gas-phase ion-pair formation e⁻ + SnH3(OiPr) → SnH2(OiPr)⁺ + H⁻ + e⁻ by PBE0-D3(BJ)//ωB97X-D3(BJ) (remark: not checked against measurements) → thermochemical onset at 0 K 9.54 eV
aqueous cleavage of the Si-N bond of Si(OSi(OH)3)(OH)2-NHSiH3 (a cluster model of nitride with silica on it) by HF, associative attack at 1 molar etchant, with 3 more water molecules included explicitly by LC-ωPBE-D3(BJ)/SMD//B3LYP-D4 (remark: this method missed its lab check; the change with temperature is unreliable; ωB97M-V's Si-N barriers are far below those from measured etch rates) → per-bond log10 TST rate (rate in s⁻¹) for 1 M etchant at T = 80 °C 5.3
isolated neutral F–Au atom pair, lowest state found, referenced to the free atoms by scalar-relativistic r2SCAN (remark: not checked against measurements) → V(r = 0.6 Å) 585.6 eV, V(r = 0.7 Å) 334.3 eV, V(r = 0.8 Å) 198.2 eV, V(r = 0.9 Å) 119.6 eV, V(r = 1 Å) 71.87 eV, V(r = 1.1 Å) 42.07 eV
amorphous multicomponent oxide with In, Ga and Zn cations in a mole ratio of 1:3:6, Ga atom (bonded to 4 O; 3.89 Å from the defect) at an O vacancy (charge +2; the missing O was bonded to 1 Ga and 3 Zn; nearest metals Zn at 2.2 Å, Ga at 2.5 Å, Zn at 2.6 Å, Zn at 2.7 Å and Zn at 3.4 Å) by DFT (r2SCAN) (remark: such values missed their lab check; a learned potential made the glass) → C_Q(⁷¹Ga) 16.3 MHz, EFG tensor asymmetry 0.29